Within r2SCAN on r2SCAN+rVV10 geometries, a C atom (bonded to 2 C and N; one of 2 alike) of intact adsorbed benzotriazole on clean (010)-oriented NiSi surface (Pnma convention, b shorter than a and c) (adsorbate coverage of 0.89 per nm²) (remark: the thin slab distorts; the surface is metastable, as it has a lower form) is found to have a Bader charge of C (ground state) of 0.34 e, a Bader charge of C (with the core hole, counting its charge) of -0.87 e and an adsorbate's gain of Bader electrons with the core hole (which overstates the charge transfer) of 0.61. As on the O site (As_{O}) in alpha-Al2O3 (net charge +1 e) was studied in DFT-r2SCAN, where its Bader charge of O (one atom 2.8 Å from the defect's centre) equals -1.69 e, its Bader charge of O (one atom 2.9 Å from the defect's centre) equals -1.67 e, its Bader charge of O (mean over 4 atoms 3.0 Å from the defect's centre) equals -1.67 e, its Bader charge of Al (one atom 3.1 Å from the defect's centre) equals 2.51 e, its Bader charge of O (one atom 3.3 Å from the defect's centre) equals -1.68 e and its Bader charge of Al (one atom 4.3 Å from the defect's centre) equals 2.50 e. H2Ta in Fm-3m, cubic was studied in optB88-vdW//rev-vdW-DF2 (remark: not checked against measurements), where its energy of formation equals -0.10 eV per atom. Ge on the Si site adjacent to a N monovacancy (Ge_{Si}–V_{N}) in β-N4Si3 in P63/m, hexagonal (charge 0, spin 1/2, on the N site with 3 Si at a mean 1.73 Å, about Cs symmetry, nucleus: Si with 3 N at 1.71 to 1.73 Å, 3.25 Å from the atom with the most spin) was studied in DFT-HSE06, where its net spin on the atom (in its Voronoi cell) equals 0.236 electrons, its net s spin on the atom (in its PAW sphere) equals 0.041 electrons, its net p spin on the atom (in its PAW sphere) equals 0.079 electrons and its net d spin on the atom (in its PAW sphere) equals 0.010 electrons. Within harmonic transition-state theory on RPBE//rev-vdW-DF2, the reaction Pt(MeCp)(CH3)3* → Pt(MeCp)(CH2)(CH3)2* + H* on Pt(111) is found to have a log10 of the backward rate constant in s⁻¹ (300 °C, per site at unit coverages) of 3.4 and a log10 of the reaction probability per collision from the gas (300 °C) of -14.3. Al in Fm-3m, cubic (compressed along the [111] axis, cell otherwise free to relax) was studied in DFT-r2SCAN (remark: past the first instability in r2SCAN), where its strain energy (at 14% compressive strain) equals 154.6 meV/atom, its strain energy (at 15% compressive strain) equals 177.1 meV/atom and its strain energy (at 16% compressive strain) equals 199.4 meV/atom. an O vacancy near the interface of amorphous Al2O3 on amorphous InGa3Zn2O8 (3.0 Å into the amorphous Al2O3 from interface 1, at a site bonded to 3 Al) was studied in DFT-HSE06 (remark: one site in one model; a metastable level; this method missed its lab check), where its transition level above valence band of amorphous InGa3Zn2O8 (+1/0) equals 2.69 eV, its transition level below conduction band of amorphous InGa3Zn2O8 (+1/0) equals 0.17 eV, its transition level above valence band of amorphous Al2O3 (+1/0) equals 2.38 eV and its transition level below conduction band of amorphous Al2O3 (+1/0) equals 3.06 eV. a B1-MgO/B1-BeO (110) superlattice (5 and 1 cation planes in turn, stress-free, space group Pm, pseudocubic axes a ≤ b) was studied in DFT (LDA) (remark: the same calculation in r2SCAN+rVV10 missed its lab check), where its soft-mode frequency along a equals 392 cm-1, its soft-mode frequency along b equals 392 cm-1, its soft-mode frequency along c equals 375 cm-1, its soft-mode share of the ionic permittivity along a equals 0.13, its soft-mode share of the ionic permittivity along b equals 0.13 and its soft-mode share of the ionic permittivity along c equals 0.37. Within transition-state theory on rev-vdW-DF2//r2SCAN+rVV10, the reaction Ru(acac)2(CO)2 → C12H13O6Ru* + H* (by C-H scission; Ru(acac)2(CO)2 = bis(acetylacetonato)dicarbonylruthenium) on clean (0001) surface of ruthenium (1.57 nm² supercell, gas pressure 10 Pa) (remark: this method missed its lab check on sticking probabilities; assumes that the H is carried off; the adsorbed molecule has a nearly broken bond; with estimated vibrations) is found to have a log10 of the net rate per site in s⁻¹, ignoring competing reactions (150 °C) of 3.6, a log10 of the net rate per site in s⁻¹, ignoring competing reactions (250 °C) of 4.1, a log10 of the net rate per site in s⁻¹, ignoring competing reactions (350 °C) of 4.0 and a log10 of the net rate per site in s⁻¹, ignoring competing reactions (450 °C) of 4.0. The reaction Ga(hfac)* + Hhfac(g) → Ga(hfac)2* + H* (on O) at a top Ga atom (originally bonded to 3 O) on bare beta-Ga2O3(010) (simulation cell with a 1.37 nm² cross-section parallel to the surface) was studied in HSE06-D3(BJ)//r2SCAN+rVV10 (remark: not checked against measurements; a state may be metastable; crowded by its periodic images; the surface is metastable, as it has a lower form), where its reaction energy of the ligand's uptake equals -2.50 eV. the gas-phase reaction GaMe2(NMe2) → GaMe2 + NMe2 was studied in r2SCAN-D4//PBE0-D3(BJ) (remark: not checked against measurements), where its bond dissociation enthalpy at 298 K equals 311.5 kJ/mol. Within r2SCAN+rVV10, Sr2TiO4 in the Ruddlesden-Popper structure ((001) epi layer, fully strained to SrVO3, sp. gr. I4/mmm) (remark: not checked against measurements) is found to have a strain energy relative to the stress-free cell of 39.5 meV per formula unit, a mean in-plane stress (positive if tensile) of -4.7 GPa and an imposed biaxial strain (positive if tensile) of -1.49 %. The reaction Hf-O + H2 → Hf-H + H-O of one molecule with one Hf-O bond in HfSiO4 glass (attack on Hf bonded to 6 O, cleaving one typical 2.06 Å bond to O that links 3 Hf, at 111° and 115° to that bond) was studied in transition-state theory on r2SCAN+rVV10 (remark: not checked against measurements; a learned potential made the glass; other bonds change too; the attacked bond doesn't fully break; no tunnelling or back reaction), where its log10 of the prefactor in s⁻¹ (including the zero-point term, 25 °C) equals 12.3, its log10 of the prefactor in s⁻¹ (including the zero-point term, 400 °C) equals 12.3 and its log10 of the prefactor in s⁻¹ (including the zero-point term, 900 °C) equals 12.2. gaseous HfO2 (name: hafnium dioxide) was studied in binary-encounter-Bethe (BEB) theory on Hartree-Fock orbitals with an ωB97M-V threshold (remark: not checked against measurements; Hartree-Fock's electronic state may differ from DFT's), where its total electron-impact ionization cross section at 70 eV equals 8.05 Å², its total electron-impact ionization cross section at 100 eV equals 8.01 Å², its total electron-impact ionization cross section at 200 eV equals 6.64 Å², its total electron-impact ionization cross section at 500 eV equals 4.05 Å² and its total electron-impact ionization cross section at 1000 eV equals 2.50 Å². Within HSE06+rVV10 on r2SCAN+rVV10 geometries, one Zr atom on free-standing pristine monolayer 1T-ZrS2 (where it lands, in a periodic sheet of 48 atoms) is found to have a highest filled level relative to the vacuum (on the atom's side) of -5.05 eV and a lowest empty level relative to the vacuum (on the atom's side) of -4.45 eV. Within r2SCAN + one-dimensional multiphonon theory with HSE06 coupling, a vacancy of La in hexagonal La2O3 in P-3m1 (net spin 1 μB at charge -2 and 0 μB at charge -3) (remark: one charge is never the lowest (negative U); the host also self-traps holes; from an extrapolated curve; near or past the s-wave limit, so it only shows fast capture; such values missed their lab check badly, and real capture can be far faster) is found to have a direct multiphonon capture cross-section at 300 K (hole capture at charge -3) of 3.9e-14 cm². Cr on B's site in cubic BAs in F-43m was studied in DFT-HSE06 (remark: less sure for a partly filled d or f shell; this method missed its lab check), where its transition level above valence band (+1/0) equals 0.41 eV, its transition level below conduction band (+1/0) equals 1.42 eV, its transition level above valence band (0/-1) equals 1.31 eV and its transition level below conduction band (0/-1) equals 0.52 eV. polar orthorhombic (Pca21) HfO2 with Ti on 6.25% of the cation sites ((111) film at +1% biaxial strain, one quasi-random Hf30Ti2O64 cell, single domain, axis 1 the long one and 3 along the polarization as counted from fluorite) was studied in DFT-PBEsol (remark: not checked against measurements), where its elastic constant C44 equals 85 GPa, its elastic constant C55 equals 72 GPa and its elastic constant C66 equals 120 GPa. the reaction Zn(C2H5)(acac)* → Zn(acac)* + C2H5* on Ir(111) (acac: acetylacetonate) was studied in harmonic transition-state theory on r2SCAN+rVV10//rev-vdW-DF2 (remark: the same calculation in rev-vdW-DF2 missed its lab check on barriers), where its log10 of the forward rate constant in s⁻¹ (200 °C) equals 11.7, its log10 of the forward rate constant in s⁻¹ (300 °C) equals 12.1, its log10 of the forward rate constant in s⁻¹ (400 °C) equals 12.3, its log10 of the backward rate constant in s⁻¹ (300 °C, per site at unit coverages) equals 10.2 and its log10 of the reaction probability per collision from the gas (300 °C) equals 0.0. Within transition-state theory on RPBE//r2SCAN+rVV10, the reaction PH3(g) → PH2* + H* (dissociative adsorption; PH2 goes to the Si atom and H to the C atom) at the two atoms of one dimer (bare Si and bare C) on clean (001) surface of silicon with 2×1 periodicity (cell cross-section 2.36 nm² parallel to the surface) (remark: r2SCAN+rVV10 missed its lab check on barriers; the adsorbed state is at another site) is found to have a log10 of the rate constant of crossing the barrier in s⁻¹ (from the adsorbed state, 400 °C) of 6.0, a log10 of the rate constant of crossing the barrier in s⁻¹ (from the adsorbed state, 600 °C) of 7.5, a log10 of the rate constant of crossing the barrier in s⁻¹ (from the adsorbed state, 800 °C) of 8.5 and a log10 of the rate constant of crossing the barrier in s⁻¹ (from the adsorbed state, 1000 °C) of 9.1. Within dielectric-dependent r2SCAN hybrid on r2SCAN geometries, a vacant As site at the As-core 30° Shockley partial dislocation in AsGa in F-43m, cubic (Burgers vector 1/6⟨112⟩, line along ⟨110⟩, glide plane (111), core structure: glide set, with its core atoms paired along the line, one defect per 16.0 Å of line) (remark: the same calculation in r2SCAN missed its lab check in Si; includes the potential of a charged line, which depends on the cell) is found to have a binding energy to the dislocation (positive if they attract, Fermi level at mid-gap, charge -1 at the core and +1 in the bulk) of 1.86 eV. Within B2GP-PLYP-D3(BJ)//ωB97X-D3(BJ), the gas-phase dissociative electron attachment e⁻ + Zr(NEtMe)4 → Zr(NEtMe)3 + NEtMe⁻ (remark: not checked against measurements) is found to have a thermochemical threshold energy at 0 K of 3.37 eV. the aqueous cleavage of the Si-C bond of SiF-CH2 at a corner of the cage Si4(CH2)6, whose other corners bear H (a cluster model of SiC) by F⁻ (3 additional explicit water molecules, 1 M etchant, associative mechanism) was studied in ωB97M-V/C-PCM//B3LYP-D4 (remark: this method missed its lab check), where its Gibbs energy of the reactant complex relative to the separated reactants (25 °C) equals 47.5 kJ/mol, its Gibbs energy of the first transition state relative to the separated reactants (Si-F forms, 25 °C) equals 92.4 kJ/mol, its Gibbs energy of the intermediate relative to the separated reactants (adduct, 25 °C) equals 87.6 kJ/mol, its Gibbs energy of the second transition state relative to the separated reactants (Si-C breaks and 2 H transfers, 25 °C) equals 159.1 kJ/mol and its Gibbs energy of the product complex relative to the separated reactants (25 °C) equals -34.1 kJ/mol. the first intermediate in the aqueous cleavage of the Hf-O bond of Hf(OH)3-OZr(OH)3 (a cluster model of doped or mixed HfO2) by HF with H3O⁺ (3 further explicit waters, etchant at 1 mol/L, its parts already together, a path on which the metal first binds the new group; at this point: with the bond whole and a new group other than water on the metal) was studied in B3LYP-D4/C-PCM, where its Hf-O distance (bond to the leaving group) equals 1.978 Å, its Hf-F distance (new bond) equals 2.010 Å and its angle between the new bond and the bond to the leaving group equals 101 degrees. The reaction SiMe3(NMe2) → SiC4H12N* + CH3* (SiMe3(NMe2) = (dimethylamino)trimethylsilane) on bare WC(0001), ending in W (0.88 nm² cell) was studied in r2SCAN+rVV10, where its Si-C distance at the transition state (a bond that the reaction breaks) equals 2.14 Å and its lower bound on the transition state's imaginary frequency equals 167 cm-1. An O atom (bonded to 4 In; 2.90 Å from the defect) at an O vacancy holding one H (charge +1; as H on metal; the missing O was bonded to 2 In and 2 Zn; nearest metals Zn at 2.0 Å, In at 2.2 Å, In at 2.2 Å, Zn at 2.5 Å and Zn at 3.5 Å) in amorphous In-Ga-Zn oxide (In:Ga:Zn = 2:1:1) was studied in DFT-r2SCAN (remark: such values missed their lab check; a learned potential made the glass), where its quadrupole coupling C_Q of ¹⁷O equals 2.05 MHz and its field-gradient asymmetry η equals 0.66. Pca2₁ Hf0.5Zr0.5O2 with 6.25% Ga on cation sites, compensated by vacancies on 1.56% of O sites (in-plane cell vectors of the polar phase's (111) plane scaled by +1% biaxial strain, own orientation of lowest energy, one special quasi-random Hf15Zr15Ga2O63 cell) was studied in DFT-r2SCAN (remark: not checked against measurements), where its shortest edge of the pseudocubic cell equals 5.052 Å, its middle edge of the pseudocubic cell equals 5.084 Å and its longest edge of the pseudocubic cell equals 5.290 Å. An N atom (bonded to 2 H and C, and to Mo of the surface) of intact adsorbed BuNH2 on pristine molybdenum (110) substrate (adsorbate coverage of 0.89 per nm²) was studied in r2SCAN ΔSCF on r2SCAN+rVV10 geometries (remark: its lab check passed, but had no case like this), where its core-level N 1s binding energy (from the Fermi level, calibrated to one measured line) equals 399.99 eV. Within DFT-r2SCAN, O interstitial in amorphous In-Zn-O (In:Zn = 1:1) (charge -2, as an oxide ion, with O bonded to Zn at 1.99 Å, In at 2.14 Å, In at 2.33 Å, In at 2.40 Å) (remark: a learned potential made the glass) is found to have a highest harmonic wavenumber of the defect's atoms, with the host held of 461 cm-1 and a Bader charge of that O of -1.30 e. F on the O site adjacent to Li on the Zn site (F_{O}–Li_{Zn}) in GaInO4Zn in P2/m, monoclinic (ordered cations, ground-state configuration in each charge state) was studied in DFT-r2SCAN (remark: not checked against measurements), where its lowest principal value of the elastic dipole (positive if it expands the crystal) (charge 0) equals -3.5 eV, its middle principal value of the elastic dipole (positive if it expands the crystal) (charge 0) equals -0.7 eV and its highest principal value of the elastic dipole (positive if it expands the crystal) (charge 0) equals -0.5 eV. Within r2SCAN+rVV10, a surface N atom (bonded to 3 Ta, and to Hf of the adsorbate; 0.7 Å above the adsorbate-free surface's top heavy atom) beside intact adsorbed HfCp(NMe2)3 on clean, distorted cubic TaN(100) surface (adsorbate coverage of 0.65 per nm²) (remark: the thin slab distorts; the surface is metastable, as it has a lower form; a bond of the surface opens) is found to have a shortest bond length N-Ta of 1.92 Å, a longest bond length N-Ta of 2.36 Å and a bond length N-Hf (to the adsorbate) of 2.06 Å. Within HSE06 on r2SCAN geometries, an O atom (bonded to 1 Ga and 2 Zn; 2.68 Å from the defect) at interstitial H (charge -1; as H on metal; nearest metals Zn at 1.6 Å, Zn at 1.8 Å, Ga at 2.8 Å, Ga at 2.9 Å and Ga at 3.1 Å) in amorphous Ga-Zn oxide (Ga:Zn = 1:2) (remark: such values missed their lab check; a learned potential made the glass; usually not the lowest form at this charge) is found to have a quadrupole coupling C_Q of ¹⁷O of 5.52 MHz.